## TiRhAs (F-43m), (110) surface, 4.1 Å film
DFT-LDA results
computed electronic band gap: 0.24 eV

## (11-20) SrCaCu2P2 surface (P-3m1, #164), 4.0 Å slab
r2SCAN+rVV10 results
IP: 3.52 eV

## WIr7 (Fm-3m, #225), neutral vacant Ir site (next to 10 Ir and 2 W), supercell size: 32 atoms
r²SCAN results
electronic density of states near the Fermi level (within about 0.4 eV): 0.738 states/eV per atom

## Ta2WV3C6 (C2/m, #12), neutral vacant Ta site, 24 atoms per supercell, pure elements as reference
BLYP results
remark: doubtful: it includes the strain energy of another functional's geometry
E_f: 2.79 eV